DFT results

HSE06 gives C on O's site with added F near the interface of amorphous SiO2 on amorphous InGaZnO4 (1.7 Å into the amorphous InGaZnO4 from interface 1) (remark: one site in one model; includes a wider rearrangement of the stack; an unsure charge correction; its depth differs with its charge; not checked against measurements) a passivation energy with respect to molecular F2 for E_F at midgap of amorphous InGaZnO4 (exothermic < 0) of -1.56 eV and an energy of reaction for passivation from HF with 1/2 H2 given off, Fermi energy at midgap of amorphous InGaZnO4 (negative = exothermic) of 1.34 eV.
HSE06 gives an O vacancy with added F near the interface of SiO2 on Si0.75Ge0.25(110) strained to Si (0.3 Å into the amorphous SiO2 from interface 1) (remark: one site in one model; not checked against measurements) a passivation reaction energy relative to F2 molecules, with the Fermi level at Si0.75Ge0.25 midgap (negative if exothermic) of -3.23 eV and a passivation energy E_pass (HF in, 1/2 H2 out, negative = exothermic) at midgap Fermi level of Si0.75Ge0.25 of -0.33 eV.
HSE06 gives a near-interface Si dangling bond (three N neighbours) with an extra F, Si3N4 on GaN(1-100) (z = 5.0 Å into amorphous Si3N4, with z = 0 at interface 2) (remark: one site in one model; the site was built around H, so may be tight; a lower structure may be missing; not checked against measurements) a passivation reaction energy relative to F2 molecules, with the Fermi level at GaN midgap (negative if exothermic) of -3.40 eV and a passivation energy E_pass (HF in, 1/2 H2 out, negative = exothermic) at midgap Fermi level of GaN of -0.50 eV.
HISS gives an O vacancy with added 2 F near the interface of HfO2/SiO2 on Si(001) (model 2) (at a depth of 0.0 Å in Si, measured from interface 1 between its upper (001) face and SiO2) (remark: one site in one model; not checked against measurements) a passivation energy E_pass vs. molecular F2 (E_F = E_v + E_g/2 of Si, exothermic if negative) of -8.48 eV and a passivation reaction energy (negative if exothermic) from 2 HF, releasing H2 (Fermi level at mid-gap of Si) of -2.40 eV.
HISS gives the oxygen vacancy with an added fluorine atom near the interface of orthorhombic HfO2(100) deposited on amorphous SiO2 (in o-HfO2, 0.7 Å away from interface 1) (remark: one site in one model; a lower state of another sort isn't counted; not checked against measurements) a passivation energy ΔE_pass relative to gas-phase F2 (negative = exothermic), E_F at midgap of orthorhombic HfO2 of -4.89 eV and a passivation reaction energy (negative if exothermic) from HF, releasing 1/2 H2 (Fermi level at mid-gap of orthorhombic HfO2) of -1.85 eV.
HISS gives O vacancy with added F near the amorphous La2O3/amorphous SiO2 interface (z = 2.4 Å into amorphous La2O3, with z = 0 at interface 1) (remark: one site in one model; a lower structure may be missing; not checked against measurements) a passivation energy with respect to molecular F2 for E_F at midgap of amorphous La2O3 (exothermic < 0) of -5.42 eV and an energy of reaction for passivation from HF with 1/2 H2 given off, Fermi energy at midgap of amorphous La2O3 (negative = exothermic) of -2.38 eV.
r2SCAN predicts that a nitrogen dangling bond with two Si neighbours and one Ga neighbour plus an added F atom, near the interface of Si3N4 grown on the polar faces of Al0.25Ga0.75N (1.3 Å into the a-Si3N4 layer from interface 1 with the (0001) metal face of Al0.25Ga0.75N) (remark: one site in one model; the site was built around H, so may be tight; a lower structure may be missing; the passivant doesn't stay bonded at the defect; the defect moves or rebonds away from this site; not checked against measurements) has a passivation reaction energy relative to F2 molecules, with the Fermi level at Al0.25Ga0.75N midgap (negative if exothermic) of -2.28 eV and a passivation energy E_pass (HF in, 1/2 H2 out, negative = exothermic) at midgap Fermi level of Al0.25Ga0.75N of 0.53 eV.
r2SCAN gives a Si dangling bond (backed by three Si, a model of the Pb1 centre) with added F near the interface of SiO2/Si(001) interface (model 2) (depth in Si = 1.1 Å, relative to interface 2) (remark: one site in one model; the site was built around H, so may be tight; a lower structure may be missing; not checked against measurements) a passivation energy E_pass vs. molecular F2 (E_F = E_v + E_g/2 of Si, exothermic if negative) of -4.71 eV and a HF passivation energy E_pass with 1/2 H2 evolved (E_F = E_v + E_g/2 of Si, exothermic if negative) of -1.90 eV.
HISS gives O vacancy with added F near the amorphous ZrO2/amorphous Al2O3 interface (z = 5.2 Å into amorphous Al2O3, with z = 0 at interface 1) (remark: one site in one model; a nearby site is lower; a lower state of another sort isn't counted; a lower structure may be missing; not checked against measurements) a passivation energy with respect to molecular F2 for E_F at midgap of amorphous ZrO2 (exothermic < 0) of -6.32 eV and an energy of reaction for passivation from HF with 1/2 H2 given off, Fermi energy at midgap of amorphous ZrO2 (negative = exothermic) of -3.28 eV.
HSE06 predicts that a nitrogen dangling bond with two Ga neighbours and one Al neighbour plus an added F atom, near the interface of SiO2 grown on the polar faces of Al0.25Ga0.75N (in the Al0.25Ga0.75N, 1.1 Å away from interface 2 with SiO2, nitrogen face (000-1)) (remark: one site in one model; the site was built around H, so may be tight; a lower structure may be missing; not checked against measurements) has a passivation reaction energy relative to F2 molecules, with the Fermi level at Al0.25Ga0.75N midgap (negative if exothermic) of -1.26 eV and a passivation energy E_pass (HF in, 1/2 H2 out, negative = exothermic) at midgap Fermi level of Al0.25Ga0.75N of 1.65 eV.
r2SCAN predicts that the oxygen vacancy with an added fluorine atom near the interface of orthorhombic Hf0.5Zr0.5O2(100) deposited on amorphous SiO2 (z = 5.7 Å into amorphous SiO2, with z = 0 at interface 1) (remark: one site in one model; includes a wider rearrangement of the stack; not checked against measurements) has a passivation energy ΔE_pass relative to gas-phase F2 (negative = exothermic), E_F at midgap of orthorhombic Hf0.5Zr0.5O2 of -4.44 eV and a passivation reaction energy (negative if exothermic) from HF, releasing 1/2 H2 (Fermi level at mid-gap of orthorhombic Hf0.5Zr0.5O2) of -1.62 eV.
r2SCAN gives the Si₂N dangling-bond center near the Si(001)–Si2N2O interface after F addition (z = 3.2 Å into amorphous Si2N2O, with z = 0 at interface 2) (remark: one site in one model; the site was built around H, so may be tight; a lower structure may be missing; not checked against measurements) a passivation energy E_pass vs. molecular F2 (E_F = E_v + E_g/2 of Si, exothermic if negative) of -1.40 eV and a HF passivation energy E_pass with 1/2 H2 evolved (E_F = E_v + E_g/2 of Si, exothermic if negative) of 1.41 eV.
HISS predicts that an O vacancy with 2 F atoms added near the interface between orthorhombic Hf0.5Zr0.5O2(100) and amorphous Al2O3 (z = 0.7 Å into amorphous Al2O3, with z = 0 at interface 1) (remark: one site in one model; a lower structure may be missing; not checked against measurements) has a passivation energy ΔE_pass relative to gas-phase F2 (negative = exothermic), E_F at midgap of orthorhombic Hf0.5Zr0.5O2 of -7.20 eV and a passivation reaction energy (negative if exothermic) from 2 HF, releasing H2 (Fermi level at mid-gap of orthorhombic Hf0.5Zr0.5O2) of -1.12 eV.
HISS gives the oxygen vacancy with added fluorine near the interface between Al2O3 and (001) germanium (located 0.4 Å into the amorphous Al2O3 film from interface 1, the upper (001) germanium surface) (remark: one site in one model; includes a wider rearrangement of the stack; not checked against measurements) a passivation energy E_pass vs. molecular F2 (E_F = E_v + E_g/2 of Ge, exothermic if negative) of -3.57 eV and a HF passivation energy E_pass with 1/2 H2 evolved (E_F = E_v + E_g/2 of Ge, exothermic if negative) of -0.52 eV.